Calculated properties

1. Sn3STe2 (P-3m1): MACE-MPA-0 (machine-learned potential) cell volume per atom 30.0 A^3/atom
2. VOCl (vanadium(III) oxychloride) (Pmmn), two-dimensional crystal, number of layers: 2: PBE+U IP 6.85 eV
3. Mg3Au (P63/mmc), (0001) surface, 12.7 Å film: DFT (PBE) (remark: doubtful: it includes the strain energy of another functional's geometry) E_surf 0.86 J m-2
4. TiSc2SiO7 (010) (Cm), 4.4-Å-thick slab: DFT (PBE) E_surf 1.30 J m-2
5. Y2Ge2O7 (yttrium pyrogermanate) (C2/m): HSE06@PBE calculated VBM–CBM gap 5.91 eV
6. schafarzikite-type NiSb2O4: r2SCAN+rVV10 (remark: not the ground state) highest spin moment of any atom 1.642 Bohr magnetons
7. alpha-cesium fluorosulfite (010) (Pnma), 12.6-Å-thick slab: DFT (PBEsol) E_surf 0.16 J m-2
8. Cd2AsBr (11-20) (P3m1), 6.7-Å-thick slab: hybrid DFT (HSE06) conduction band minimum below the vacuum level 3.80 eV